First-principles data

crystal, system, functional, remark, result
"β-Si3N4(0001) with 6.0 OH and 6.0 NH per nm², carrying the product of Mo(cht)(CO)3 → Mo(cht)(CO)2* + CO", "H2 adsorbed, 1.50 nm² cell", transition-state theory on rev-vdW-DF2//r²SCAN+rVV10, not checked against measurements; the precursor's own reaction is doubtful; the slab has a lower form, log10 of the rate constant of molecular desorption in s⁻¹ (150 °C) 12.9; log10 of the rate constant of molecular desorption in s⁻¹ (250 °C) 12.8; log10 of the rate constant of molecular desorption in s⁻¹ (350 °C) 12.8; log10 of the rate constant of molecular desorption in s⁻¹ (450 °C) 12.8
bare W(110), "reaction C2H5S* → C2H5* + S* at a full inhibitor layer of diethyl sulfide (bound by Et2S → C2H5S* + C2H5*; 2.7 per nm²), 1.48 nm² cell", transition-state theory on optB88-vdW//r²SCAN+rVV10, r2SCAN+rVV10 missed its lab check on layers' densities and losses; the products may lie far above their lowest places; with estimated vibrations, log10 of the reverse rate constant in s⁻¹ (250 °C) 2.4
clean TiN(100), "H2 adsorbed on a full inhibitor layer of iodoethane (bound by EtI → C2H5* + I*; 1.7 per nm²), 1.78 nm² cell", transition-state theory on r²SCAN+rVV10, this method missed its lab check on layers' densities and losses, log10 of the rate constant of molecular desorption in s⁻¹ (150 °C) 12.6
pristine Ru(0001), "reaction Hf(MeCp)2Me2 → Hf(MeCp)2Me* + Me* (Hf(MeCp)2Me2 = dimethylbis(methylcyclopentadienyl)hafnium), 1.57 nm² cell, gas at 10 Pa", transition-state theory on optB88-vdW//r²SCAN+rVV10, r2SCAN+rVV10 missed its lab check on sticking probabilities; a higher saddle may lie on the way; a lower path may exist; other bonds change too; the adsorbed molecule has a nearly broken bond; with estimated vibrations, "log10 of the net rate per site in s⁻¹, ignoring competing reactions (150 °C) 4.1; log10 of the net rate per site in s⁻¹, ignoring competing reactions (250 °C) 4.1; log10 of the net rate per site in s⁻¹, ignoring competing reactions (350 °C) 4.0; log10 of the net rate per site in s⁻¹, ignoring competing reactions (450 °C) 4.0"
a-HfO₂ with an OH site density of 6.7 sites/nm², "reaction CHO2* + H2O → HCOOH + OH* at a full inhibitor layer of HCOOH (bound by HCOOH + OH* → CHO2* + H2O; 6.7 per nm²), 1.19 nm² cell, gas at 10 Pa", transition-state theory on ωB97M-V//r²SCAN+rVV10, r2SCAN+rVV10 missed its lab check on layers' densities and losses; a higher saddle may lie on the way; an unconfirmed saddle; one patch of a glass that a learned potential made; the loss may only thin the layer; with estimated vibrations, "log10 of the net rate per site in s⁻¹, ignoring competing reactions (150 °C) -4.3; log10 of the net rate per site in s⁻¹, ignoring competing reactions (250 °C) -2.9; log10 of the net rate per site in s⁻¹, ignoring competing reactions (350 °C) -1.9; log10 of the net rate per site in s⁻¹, ignoring competing reactions (450 °C) -1.1"
θ-TaN(0001) (full NH layer at the lattice positions of the next N), "reaction N-H* + MoO2Cl2 → N-MoO2Cl* + HCl, 0.89 nm² cell, gas at 10 Pa", transition-state theory on rev-vdW-DF2//r²SCAN+rVV10, not checked against measurements; a structure isn't fully relaxed; its electronic state is in doubt; with estimated vibrations, Arrhenius activation energy of desorption of the gaseous product (250 °C) 0.23 eV; log10 of the rate constant of desorption of the gaseous product in s⁻¹ (250 °C) 13.0
"Mo(110)-(2×1)-O (0.5 ML, threefold hollow sites)", "reaction RuCp2 → C10H9Ru* + H* (by C-H scission, on the surface's metal atoms; RuCp2 = bis(cyclopentadienyl)ruthenium), 1.12 nm² cell, gas at 10 Pa", transition-state theory on r²SCAN+rVV10, this method missed its lab check on sticking probabilities; assumes that the H is carried off, "log10 of the net rate per site in s⁻¹, ignoring competing reactions (150 °C) 1.5; log10 of the net rate per site in s⁻¹, ignoring competing reactions (250 °C) 1.2; log10 of the net rate per site in s⁻¹, ignoring competing reactions (350 °C) 1.1; log10 of the net rate per site in s⁻¹, ignoring competing reactions (450 °C) 1.0"
pristine Cu(111), "reaction Mo(PhEt)2 → C16H19Mo* + H* (by C-H scission; Mo(PhEt)2 = bis(ethylbenzene)molybdenum), 1.48 nm² cell", optB88-vdW//r²SCAN+rVV10, r2SCAN+rVV10 missed its lab check on barriers; a structure isn't fully relaxed; the path was followed in a higher electronic state; the saddle may be that of another motion, transition-state energy (relative to the separated reactants) 0.01 eV
"dehydrated a-SiO₂ (1.4 free OH nm⁻², strained and exposed Si)", "reaction Mo(PhEt)2 → Mo(PhEt)* + PhEt (with further changes of bonds; Mo(PhEt)2 = bis(ethylbenzene)molybdenum), 1.45 nm² cell", r²SCAN+rVV10, one patch of a glass that a learned potential made; other bonds change too; the slab has a lower form, length of the new Mo-O bond in the product 1.86 Å
pristine Ir(111), "HfCl4 adsorbed on a full inhibitor layer of butanethiol (bound by BuSH → C4H9S* + ½ H2; 5.7 per nm²), 1.59 nm² cell, gas at 10 Pa", transition-state theory on r²SCAN+rVV10, not checked against measurements; with estimated vibrations, "log10 of the equilibrium fractional coverage by the intact molecule, ignoring reactions (250 °C) -10.6"
"amorphous Al2O3 with 7.2 OH per nm², carrying the product of O-H* + Mo(PhEt)2 → O-Mo(PhEt)(PhEt·H)*", "H2 adsorbed, 2.22 nm² cell", transition-state theory on rev-vdW-DF2//r²SCAN+rVV10, not checked against measurements; one patch of a glass that a learned potential made; the slab has a lower form, log10 of the rate constant of molecular desorption in s⁻¹ (150 °C) 12.8; log10 of the rate constant of molecular desorption in s⁻¹ (250 °C) 12.7; log10 of the rate constant of molecular desorption in s⁻¹ (350 °C) 12.7; log10 of the rate constant of molecular desorption in s⁻¹ (450 °C) 12.6
"amorphous WO3 with 4.1 OH per nm² (a model of tungsten's native oxide), carrying the product of O-H* + Ru(dmbd)(CO)3 → O-Ru(CO)3(dmbd·H)*", "reaction Ru(CO)3(dmbd·H)* + H2 → RuH(CO)3* + dmbd·H2, 1.46 nm² cell, gas at 10 Pa", transition-state theory on r²SCAN+rVV10, not checked against measurements; a higher saddle may lie on the way; one patch of a glass that a learned potential made, "log10 of the net rate per site in s⁻¹, ignoring competing reactions (150 °C) -9.0; log10 of the net rate per site in s⁻¹, ignoring competing reactions (250 °C) -6.5; log10 of the net rate per site in s⁻¹, ignoring competing reactions (350 °C) -4.8; log10 of the net rate per site in s⁻¹, ignoring competing reactions (450 °C) -3.6"
clean TiC(100), "reaction HfCp(NMe2)3 → Hf(C5H5)(NMe2)2* + NMe2* (HfCp(NMe2)3 = (cyclopentadienyl)tris(dimethylamido)hafnium), 1.21 nm² cell", rev-vdW-DF2//r²SCAN+rVV10, r2SCAN+rVV10 missed its lab check on barriers; a higher saddle may lie on the way; crowded by its periodic images; the saddle covers only part of the step; the saddle may be that of another motion, activation barrier (from the adsorbed state) 0.39 eV; transition-state energy (relative to the separated reactants) -0.96 eV
"hydroxylated monoclinic ZrO2(-111), with 4.5 bridging OH per nm²", "reaction O-H* + Zr(NMe2)4 → O-Zr(NMe2)3* + HNMe2 (Zr(NMe2)4 = tetrakis(dimethylamido)zirconium) at a full inhibitor layer of butanethiol (bound by BuSH + OH* → C4H9S* + H2O; 3.0 per nm²), 1.33 nm² cell, gas at 10 Pa", transition-state theory on optB88-vdW//r²SCAN+rVV10, not checked against measurements; an unconfirmed saddle; other bonds change too; the true top may be higher; with estimated vibrations, log10 of the reaction probability per collision (250 °C) -3.0
pristine Rh(111), "reaction Ru(EtCp)2 → Ru(EtCp)* + EtCp* (Ru(EtCp)2 = bis(ethylcyclopentadienyl)ruthenium) at a full inhibitor layer of (dimethylamino)trimethylsilane (bound by SiMe3(NMe2) → SiC5H14N* + ½ H2; 2.0 per nm²), less one molecule per cell,, 0.99 nm² cell", optB88-vdW//r²SCAN+rVV10, "not checked against measurements; from a constrained structure, not a true saddle; its electronic state is in doubt; r2SCAN+rVV10's magnetism here may be an artefact", "transition-state energy (relative to the separated reactants) 0.09 eV; shift of the transition-state energy by the inhibitor (inhibited less uninhibited surface, each at its best site) 2.22 eV"
"amorphous Ta2O5 with 4.7 OH per nm², carrying the product of O-H* + Ru(acac)3 → O-Ru(acac)2* + Hacac", "H2 adsorbed, 1.27 nm² cell", optB88-vdW//r²SCAN+rVV10, not checked against measurements; a structure isn't fully relaxed; one patch of a glass that a learned potential made; the slab has a lower form, molecular adsorption energy (negative if bound) -0.63 eV
amorphous MoO3 with 4.1 OH per nm² (a model of molybdenum's native oxide), "reaction Mo(PhEt)2 → C16H19Mo* + H* (by C-H scission; Mo(PhEt)2 = bis(ethylbenzene)molybdenum), 1.46 nm² cell, gas at 10 Pa", transition-state theory on HSE06-D3(BJ)//r²SCAN+rVV10, "r2SCAN+rVV10 missed its lab check on sticking probabilities; a higher saddle may lie on the way; a lower path may exist; one patch of a glass that a learned potential made; the product can fall back, so it assumes a further step that takes 1 s; with estimated vibrations", "log10 of the net rate per site in s⁻¹, ignoring competing reactions (150 °C) -19.6; log10 of the net rate per site in s⁻¹, ignoring competing reactions (250 °C) -15.9; log10 of the net rate per site in s⁻¹, ignoring competing reactions (350 °C) -13.5; log10 of the net rate per site in s⁻¹, ignoring competing reactions (450 °C) -11.7"
"W native oxide (a-WO₃ model, OH coverage 4.1 nm⁻²) versus a-SiO₂ (OH coverage 4.1 nm⁻²)", "initial uptake of dicarbonyl(methylcyclopentadienyl)(nitrosyl)molybdenum with no inhibitor, precursor at 10 Pa", transition-state theory on optB88-vdW//r²SCAN+rVV10 (no better than guessing on published processes), "r2SCAN+rVV10 missed its lab check on sticking probabilities; first steps on ideal surfaces, not a film's selectivity; one patch of a glass that a learned potential made; the slab has a lower form; this approach missed its lab check on selectivity; uptake on oxidised W may be too low", log10 of the uptake rate on oxidised W over that on SiO2 (250 °C) 6.1; log10 of the uptake rate on oxidised W over that on SiO2 (350 °C) 5.1
"Si0.5Ge0.5(100)-(2×1), with one H on each dimer atom", "reaction Si-H* + HfCp(NMe2)3 → Si-Hf(C5H5)(NMe2)2* + HNMe2 (HfCp(NMe2)3 = (cyclopentadienyl)tris(dimethylamido)hafnium), 1.22 nm² cell", r²SCAN+rVV10, not checked against measurements; one random arrangement of the alloy, reaction energy (from the separated reactants to the adsorbed products) -0.61 eV; reaction energy (from the separated reactants to the separated products) -0.17 eV; desorption energy of the gaseous product 0.44 eV
"disordered RuO2 layer on Ru(0001), with 3.8 OH per nm² (a model of ruthenium's native oxide)", "reaction hexyne → C6H10* (in which its C bonds to the surface's O; hexyne = 3-hexyne), 1.57 nm² cell", r²SCAN+rVV10, this method missed its lab check on barriers; one patch of a glass that a learned potential made, activation barrier (from the adsorbed state) 1.18 eV; transition-state energy (relative to the separated reactants) -0.22 eV
"Si(100)-(2×1), with one Cl on each dimer atom", "reaction Cl* + Hf(NEtMe)4 → NEtMe* + HfCl(NEtMe)3 (Hf(NEtMe)4 = tetrakis(ethylmethylamido)hafnium), 1.18 nm² cell, gas at 10 Pa", transition-state theory on optB88-vdW//r²SCAN+rVV10, r2SCAN+rVV10 missed its lab check on sticking probabilities; a lower path may exist; an electron probably moves on adsorption; crowded by its periodic images, Arrhenius activation energy of the reaction from the adsorbed state (250 °C) 1.32 eV; log10 of the rate constant of the reaction from the adsorbed state in s⁻¹ (250 °C) -2.3